DFT results

formula; space group; method; D(E) averaged from about 0.4 eV below to about 0.4 eV above EF [states/eV per atom]
Mg6CuSb; Amm2; DFT-LDA; 0.339